Simulation summary

r2SCAN+rVV10 run on polar Pca2₁ phase of Hf0.5Zr0.5O2 with 3.12 cat.% Ga and 3.12 cat.% P, unstressed, one Hf15Zr15GaPO64 SQS, uniform polarization inversion, SA-type oxygen displacement across the cation planes, Pbcm structure on the path finished: volume per cation at the transition state = 32.68 Å3, theoretical electronic band gap (at the transition state) = 4.15 eV